Computed values

Within r2SCAN meta-GGA, Ag at the coincidence interface of Rh(111) with Al-terminated α-Al2O3(0001) (substituting on the most open Rh site, one solute atom per 0.75 nm², matched at 3:1 surface cells, rotated by 30°, Al2O3 strained by -2.2% and -2.2%) (remark: not checked against measurements; an idealized interface, with no sites tried inside the Al2O3; the cell's two interfaces act on each other across the thin layer; the host has moments that may be an artifact) is found to have a segregation energy from a substitutional site in bulk Rh (negative if bound) of -0.07 eV.

Within r2SCAN meta-GGA, Ti at the coincidence interface of Rh(111) with TiN(001) (one solute atom per 1.00 nm², matched at 16:11 surface cells, rotated by 4.3°, TiN strained by 2.4% and -0.8%) (remark: not checked against measurements; an idealized interface, with no sites tried inside the TiN) is found to have a segregation energy from a substitutional site in bulk Rh (negative if bound) (most stable site) of -0.14 eV.